Simulation summary

- trigonal I1 In1 O6 Zn1 (P321): r2SCAN+rVV10 total magnetic moment per atom 0.00 Bohr magnetons per atom
- layer of MgZn2CdSe4 on +0%-strained GaInPSb, starting with the cation plane: PBE (remark: positive if it keeps its carrier in the second material) valence-band lineup 1.43 eV, ΔEc -0.0203 eV
- Sr2ScSn2 (Cmmm): DFT-r2SCAN surface energy for the energetically favored orientation and termination 0.41 J/m^2, work function Φ for the most stable facet and termination 1.98 eV
- cubic Lu1 Pd2 Y1 (Fm-3m): DFT-r2SCAN ΔEf -0.91 eV per atom
- cubic Lu1 Ru1(110) (Pm-3m): DFT-PBE surface energy 1.66 J/m^2
- ilmenite sodium bismuthate (R-3): DFT-r2SCAN (remark: no self-trapped carrier was found) self-trapping energy of the electron polaron 0.00 eV
- orthorhombic Hf1 O4 Pb1(100) (Cmmm): r2SCAN+rVV10 surface energy 1.12 J/m^2
- orthorhombic K2SnO3 (potassium stannate) (Pnma), (110)-oriented surface: DFT-r2SCAN surface energy 0.64 J/m^2
- tetragonal Ga1 Mg1(130) (I41/a): DFT-r2SCAN surface energy 0.76 J/m^2
- Zn3TeSe2 (P3m1): r2SCAN+rVV10 total magnetic moment per atom 0.00 Bohr magnetons per atom
- Si: silicon with 2 Si removed, in charge state −1, structure 42d49c: PBEsol energy difference ΔE with respect to the starting configuration -1.29 eV
- niobium-doped WS2 with a dopant concentration of 10^20.7 cm⁻³, annealed at 425 °C after growth at 925 °C, an anion share of 0.8 and a hydrogen partial pressure of 10^−3.5 bar: HSE06 defect energies in mass action (remark: hydrogen from H2 or its compound with the anion, whichever gives it the lower chemical potential) log10 of the free hole concentration p in cm⁻³ 20.70, chemical potential excess over saturation 0.122 eV
- trigonal Ba3 Pt2(0001) (P-3m1): r2SCAN+rVV10 work function Φ 2.64 eV
- CrB-type ThCo(010), no spin: r2SCAN+rVV10 work function Φ 2.79 eV
- Gd3CNBr (P3m1): DFT-r2SCAN ΔEf -1.28 eV per atom
- orthorhombic Ba2 Cu1 N2 Ni2 (Cmce): DFT-r2SCAN max. atomic moment 0.40 Bohr magnetons, spontaneous magnetization 0.00 T, abs(P(EF)) 0.0 %, FM stabilisation energy against the most favourable competing order -4 meV per magnetic atom